DFT results

[BEEF-vdW] ordered Sn0.5Si0.25Ge0.25 (space group Imm2, no. 44) (remark: doubtful: it includes the strain energy of another functional's geometry): mixing enthalpy with respect to P-6m2 SnGe and P-6m2 SnSi = 6.902 meV/atom
[HSE06] ordered Sn0.5Si0.125Ge0.375 (space group Cm, no. 8): mixing enthalpy with respect to P-6m2 SnGe and P-6m2 SnSi = 2.915 meV/atom